Calculated properties

Formula; Symmetry; Method; Result
Ba3In2Sn2; Immm, No. 71; DFT (r2SCAN); "electrons per atom (filled shells, Sn 5s) 1.5; band centre from the Fermi level (filled shells, Sn 5s) -7.04 eV; electrons per atom (filled shells, Sn 5p) 3.6; band centre from the Fermi level (filled shells, Sn 5p) -1.62 eV"
LaRuSi2; P21/m, No. 11; DFT (r2SCAN); "electrons per atom (filled shells, La 5d) 2.3; band centre from the Fermi level (filled shells, La 5d) -2.62 eV; electrons per atom (filled shells, La 4f) 0.2; band centre from the Fermi level (filled shells, La 4f) -1.88 eV; electrons per atom (filled shells, Ru 4d) 7.5; band centre from the Fermi level (filled shells, Ru 4d) -2.66 eV"